First-principles data

AlPtHfLi in F-43m, #216, Ge_Al defect, 1 out of 8 by DFT-PBEsol → energy of substitution 1.3 eV
ScY2LaP4 in P2/m, #10, Si_P defect (next to 1 La, 2 Sc and 3 Y), 1 out of 16 by DFT-HSE06 → energy of substitution 2.9 eV